Task: estimate the r2SCAN on rescaled PBEsol geometries result for a suspended (111)-oriented film, 3 nm in thickness, of Co (space group Fm3̄m) (15-atomic-layer-thick film).
Answer: largest local magnetic moment on any atom 1.91 μB, min. on-site moment μ_min (negative if antiparallel to μ_max) 1.87 μB and net total of the atom-resolved magnetic moments (15-atom cell) 28.26 μB